{"compound": "vitreous MgAl2O4", "system": "reaction Mg-O + HF → Mg-F + H-O of one molecule with one Mg-O bond, lowest obtained in a survey of bonds of the same type", "method": "r2SCAN+rVV10", "remark": "this method missed its lab check on reaction energies; a learned potential made the glass; the search is unsure in glasses with a metal; the attacked bond doesn't fully break; includes a lasting rearrangement of the glass", "product-state energy with the free molecule plus empty glass as the zero of energy (negative = more stable) [eV]": -1.93}
{"compound": "reaction Hf(N(CH3)2)2CpN* + H* → Hf(N(CH3)2)CpN* + HN(CH3)2* on Hf/N-terminated HfN(100)", "method": "r2SCAN+rVV10//rev-vdW-DF2", "remark": "this method puts whole depositions too far uphill", "energy of reaction with all species adsorbed separately [eV]": 0.54}
{"compound": "reaction Al(CH3CH(CH2)CH3)(N(CH3)2)* → Al(N(CH3)2)* + CH3CH(CH2)CH3* on Al-terminated D023-ZrAl3(110)", "method": "RPBE//rev-vdW-DF2", "remark": "this method puts whole depositions too far uphill", "energy of reaction with all species adsorbed separately [eV]": 0.48}
{"compound": "HCOOH(ads) → HCOO(ads) + H(ads) on acetylacetonate-covered Mo(110) (2.3 ligands/nm²)", "system": "1.75 nm² cell, acac: acetylacetonate", "method": "RPBE//rev-vdW-DF2", "remark": "not checked against measurements; the layer has a lower arrangement that the search missed", "energy of reaction with all species adsorbed separately [eV]": -0.97}
{"compound": "reaction Si2Cl6* → 2 SiCl3* on Ni/Si-terminated NiSi(010) (axes b < a < c)", "method": "RPBE//rev-vdW-DF2", "remark": "not checked against measurements", "energy of reaction with all species adsorbed separately [eV]": -1.12}
{"compound": "CF2C(O)CHC(CF)O* → CC(O)CHC(CF2)O* + F* step on a θ-CuAl2(101) slab with mixed Al/Cu termination", "method": "r2SCAN+rVV10//rev-vdW-DF2", "remark": "not checked against measurements", "energy of reaction with all species adsorbed separately [eV]": -2.35}
{"compound": "reaction Al(CH3CH(CH2)CH3)2(iPr-amd)* → Al(CH3CH(CH2)CH3)2* + iPr-amd* on Al/Cu-terminated η2-CuAl(001) (axes b < c < a)", "system": "iPr-amd: N,N'-diisopropylacetamidinate", "method": "RPBE//rev-vdW-DF2", "remark": "this method puts whole depositions too far uphill", "energy of reaction with all species adsorbed separately [eV]": -1.11}
{"compound": "vitreous ZrSiO4", "system": "reaction Si-O + NH3 → Si-NH2 + H-O of one molecule with one Si-O bond, lowest obtained in a survey of bonds of the same type", "method": "rev-vdW-DF2 on r2SCAN+rVV10 geometries", "remark": "the same calculation in r2SCAN+rVV10 missed its lab check on reaction energies; a learned potential made the glass; the search is unsure in glasses with a metal", "product-state energy with the free molecule plus empty glass as the zero of energy (negative = more stable) [eV]": -0.95}
{"compound": "(100) surface of Si0.5Ge0.5 in the 2×1 reconstruction with one F at each end of every dimer", "system": "etch step (*Si)GeF3 + *Ge-F → *Si + *Ge + GeF4(g) (GeF4 leaving, with a neighbour's F; once the site has reacted with 2 F2), at the Ge that starts bonded to F at 1.70, F at 1.76, F at 1.76, F at 2.27 and Si at 2.37 Å, whose 2.37 Å bond breaks, 1.22 nm² cell", "method": "rev-vdW-DF2//r2SCAN+rVV10", "remark": "not checked against measurements; may include the relief of strain in an etched pit; one random arrangement of the alloy", "ΔE to the adsorbed products, before desorption [eV]": 0.89}
{"compound": "the reaction SiH3OCH(CH2N(CH3)2)(CH3)* → SiH2OCH(CH2N(CH3)2)(CH3)* + H* on Ni(111)", "method": "optB88-vdW//rev-vdW-DF2", "remark": "not checked against measurements", "energy of reaction with all species adsorbed separately [eV]": -1.79}
{"compound": "the reaction SiH2F* → SiH2* + F* on Si-terminated HfSi(210) (axes b < c < a)", "method": "RPBE//rev-vdW-DF2", "remark": "not checked against measurements", "energy of reaction with all species adsorbed separately [eV]": -0.44}
{"compound": "clean Si(001)-(2×1) under −3.0% biaxial strain", "system": "reaction In (second layer) + Si (top layer) → In (top layer) + Si (second layer) (direct exchange between the top two layers; the two bonded atoms swap places directly, with no adatom or vacancy to help), 2.22 nm² surface cell", "method": "r2SCAN+rVV10", "remark": "not checked against measurements; the surface rearranged as it relaxed", "reaction energy [eV]": -0.91}